{"compound": "non-crystalline In–Ga–Zn oxide with [In]:[Ga]:[Zn] = 1:3:2", "system": "Zn atom (bonded to 4 O; 2.62 Å from the defect) at an O vacancy holding one H (charge -1; as H on metal; the missing O was bonded to 1 In, 1 Ga and 2 Zn; nearest metals Ga at 1.5 Å, Zn at 1.9 Å, Zn at 2.6 Å, In at 2.7 Å and Ga at 3.6 Å)", "method": "LAK on r²SCAN geometries", "remark": "such values missed their lab check; a learned potential made the glass; it may ionize in a larger cell; metals trap two of the electrons, and in HSE06 such forms are almost never as stable as charge +1", "quadrupole coupling C_Q of ⁶⁷Zn [MHz]": -33.2}
{"compound": "wurtzite CoO(0001) with 5.7 bridging OH per nm² (a model of native cobalt oxide)", "system": "reaction Ru(dmbd)(CO)3 → C9H9O3Ru* + H* (by C-H scission; Ru(dmbd)(CO)3 = tricarbonyl(2,3-dimethylbutadiene)ruthenium), 1.40 nm² cell, gas at 10 Pa", "method": "transition-state theory on r²SCAN+rVV10", "remark": "this method missed its lab check on sticking probabilities; a by-product's leaving isn't counted; a lower path may exist; the product can fall back, so it assumes a further step that takes 1 s; with estimated vibrations", "log10 of the net rate per site in s⁻¹, ignoring competing reactions (150 °C)": -13.5, "log10 of the net rate per site in s⁻¹, ignoring competing reactions (250 °C)": -13.8, "log10 of the net rate per site in s⁻¹, ignoring competing reactions (350 °C)": -14.0, "log10 of the net rate per site in s⁻¹, ignoring competing reactions (450 °C)": -14.1}
{"compound": "CH2C(O)CHC(CH2)O* → CH2C(O)CHC(CH)O* + H* on Rh(111) precovered with 3.0 I/nm²", "system": "1.01 nm² cell", "method": "RPBE//rev-vdW-DF2", "activation barrier from the adsorbed reactant [eV]": 0.87, "reverse activation barrier from the separately adsorbed products [eV]": 0.70, "energy of the transition state less that on the clean surface, both relative to the gas [eV]": 0.51}
{"compound": "CoSi2", "space_group": "#225", "system": "C_Co", "method": "RPBE", "remark": "not checked against measurements", "formation energy relative to that of C's most stable site (extreme Co-rich limit, where a native defect costs no energy) [eV]": 0.00, "formation energy relative to that of C's most stable site (extreme Si-rich limit, where a native defect costs no energy) [eV]": 0.00, "formation energy relative to that of C's most stable site (chemical potentials midway between their two extremes) [eV]": 0.00}
{"compound": "isolated Ti adatom on single-layer MoS2", "method": "r²SCAN+rVV10", "remark": "this method missed its lab check on metal adatoms; the adatom is metastable, as it's lower once it enters or rearranges the surface; functionals disagree on its spin", "adsorption energy from the free atom (negative if bound) [eV]": -2.413}
{"compound": "the reaction Ru(Me-amd)2(CO)2* → Ru(Me-amd)(CO)2* + Me-amd* on Ru(0001) precovered with 5.0 H per nm²", "system": "1.59 nm² cell, Me-amd: N,N'-dimethylacetamidinate", "method": "optB88-vdW//rev-vdW-DF2", "remark": "the same calculation in rev-vdW-DF2 missed its lab check on clean surfaces' barriers; the search may have missed a lower arrangement of the layer; DFT didn't follow the whole path; the clean surface's value is doubtful", "energy of the transition state less that on the clean surface, both relative to the gas [eV]": 0.04}
{"compound": "SiMe2(NMe2)2 adsorbed on bare Ir(111)", "system": "coverage 0.98 per nm², intact", "method": "vdW-DF2", "remark": "the same calculation in r2SCAN+rVV10 missed its lab check", "adsorption energy (negative if bound) [eV]": -0.89}
{"compound": "4H-SiC", "space_group": "P63mc", "system": "Ru on Si's site, 4H polytype, hexagonal (h) Si site, neutral, 1e20 defects/cm³", "method": "PBEsol (partly with r²SCAN force constants) + T-matrix and Boltzmann transport", "remark": "the same calculation in r2SCAN missed its lab check; from a small supercell, whose images affect the defect strongly", "mean phonon-defect scattering rate from the mass change alone (2 THz) [ns⁻¹]": 0.70, "mean phonon-defect scattering rate from the mass change alone (3 THz) [ns⁻¹]": 5.2, "mean phonon-defect scattering rate from the mass change alone (4 THz) [ns⁻¹]": 33, "mean phonon-defect scattering rate from the mass change alone (6 THz) [ns⁻¹]": 300, "mean phonon-defect scattering rate from the mass change alone (8 THz) [ns⁻¹]": 76, "mean phonon-defect scattering rate from the mass change alone (12 THz) [ns⁻¹]": 60}
{"compound": "CHCC* dissociation to CCC* + H* on the CoAl(110) surface exposing both Al and Co", "method": "rev-vdW-DF2", "remark": "this method missed its lab check; the program warned about an electronic state", "activation barrier from the adsorbed reactant [eV]": 0.68}
{"compound": "a bilayer of WSSe (S-W-Se from the bottom) sliding from AbA BcB to AbA CaC stacking", "system": "sites lettered from the bottom, anions in capitals", "method": "DFT-LDA", "remark": "not checked against measurements", "peak interlayer shear stress (out of AbA BcB stacking) [MPa]": 687}
{"compound": "gaseous SiMe3(iPr)", "system": "name: isopropyltrimethylsilane", "method": "B2GP-PLYP-D3(BJ)//ωB97X-D3(BJ)", "remark": "not checked against measurements", "vertical ionization energy [eV]": 9.51, "adiabatic ionization energy [eV]": 8.44}
{"compound": "HfCp2Me2 adsorbed on amorphous SiO2 with 4.1 Si-CH3 per nm²", "system": "coverage 0.69 per nm², intact", "method": "r²SCAN+rVV10", "remark": "not checked against measurements; one small patch, and a learned potential made the glass", "adsorption energy (negative if bound) [eV]": -0.60}